Formula; Space group; Case; Theory; Remark; Result
N-melilite (Y2Si3O3N4); -; -; r2SCAN; signs depend on the cell's orientation; "optical-phonon contribution to the Pockels tensor element r41 0.23 pm/V; optical-phonon contribution to the Pockels tensor element r63 0.19 pm/V"
SrGaF5; C2/c; electrons; r2SCAN+SOC; -; "absolute Seebeck coefficient S(T = 900 K) at doping level N = 1e+18 cm⁻³ -566 μV/K; absolute Seebeck coefficient S(T = 900 K) at doping level N = 1e+19 cm⁻³ -369 μV/K; absolute Seebeck coefficient S(T = 900 K) at doping level N = 1e+20 cm⁻³ -182 μV/K"
Li2PO2N; Cmc21; at 600 K; r2SCAN; -; "κ_L along a 6.5 W m⁻¹ K⁻¹; b-axis lattice thermal conductivity 7.7 W m⁻¹ K⁻¹; κ_L along c 11 W m⁻¹ K⁻¹"
Mn2TiS4; Cm, #8; at 300 K; r2SCAN; -; "median free path of the heat carriers 14 nm; thermal-conductivity-weighted median phonon group velocity 2.7 km/s; median heat-carrier lifetime 4.4 ps"
SrTaAsO6; P312, #149; n-type carriers; HSE06+SOC; -; "absolute Seebeck coefficient S(T = 300 K) at doping level N = 1e+18 cm⁻³ -451 μV/K; absolute Seebeck coefficient S(T = 300 K) at doping level N = 1e+19 cm⁻³ -258 μV/K; absolute Seebeck coefficient S(T = 300 K) at doping level N = 1e+20 cm⁻³ -97 μV/K; absolute Seebeck coefficient S(T = 300 K) at doping level N = 1e+21 cm⁻³ -28 μV/K"
MnAl12; Im-3, #204; at 600 K; r2SCAN; -; "third-order force as a percentage of the second-order force for classical thermal displacements 26; Γ_4ph as a percentage of Γ_total for heat-carrying phonons 13; percentage contribution of tunneling to thermal conductivity 22"
YBi2FeO6; R3; at 300 K; r2SCAN+U; -; "frequency at 50% cumulative lattice thermal conductivity for 100 nm grains 47 cm⁻¹; frequency at 90% cumulative lattice thermal conductivity for 100 nm grains 206 cm⁻¹"
CoPtF6; R-3; -; r2SCAN+U; -; "root-mean-square displacement of Co along one axis at 0 K 0.041 Å; root-mean-square displacement of Pt along one axis at 0 K 0.029 Å; root-mean-square displacement of F along one axis at 0 K 0.061 Å"
Ni(VO)2(PO4)2; P2_1/c, #14; at 600 K; r2SCAN+U; -; "frequency below which phonons contribute 50% of κ_L 70 cm⁻¹; frequency below which phonons contribute 90% of κ_L 369 cm⁻¹"
Ag2CdSnSeS3; Cm; -; HSE06+SOC; -; "intrinsic Seebeck coefficient at 600 K with DOS scattering -948 μV/K; intrinsic Seebeck coefficient at 900 K with DOS scattering -626 μV/K"
BaPtSn; P2_13, #198; -; r2SCAN; -; "transition temperature T_c calculated with μ* set to 0.10 0.00 K; transition temperature T_c calculated with μ* set to 0.16 0.00 K"
CaScF5; C2/c, #15; -; r2SCAN; -; "clamped-ion dielectric permittivity ε(∞) 2.11; vibrational part of the static dielectric constant 5.82; refraction index 1.45; optical birefringence 0.039; R (below E_g) 0.034; electronic polarizability α_e 6.95 Å³ per formula unit"